Calculations on Se-site F (F_Se) in Rb3GePSe7 in P-1, triclinic (crystallographic site 2i, (x, y, z) = (0.46, 0.08, 0.28)) with hybrid DFT (HSE06) yield a (0/+) defect level above the top of the valence band of 1.50 eV, a donor ionization energy (0/+) of 1.00 eV, an acceptor ionization energy (−/0) of 2.11 eV and a (−/0) defect level below the bottom of the conduction band of 0.39 eV.

Calculations on CuGdGe(0001) in P6_3/mmc, hexagonal (half a layer of Gd termination above CuGe) with DFT (r2SCAN) yield an E_vac − E_F of 2.47 eV.

Calculations on Sr3AsN(100) in Pnma, orthorhombic (2 Sr termination above As) with r2SCAN+rVV10 (remark: The ionisation energy lies outside the usual range, so it may be wrong) yield a surface LUMO depth below the bulk conduction band minimum of 0.87 eV and an average surface stress (f_xx + f_yy)/2 (positive in tension) of 0.8 N/m.

With r2SCAN+rVV10, we obtain for AgPdBa4 in C2/c, monoclinic a ΔE_f of -0.24 eV per atom.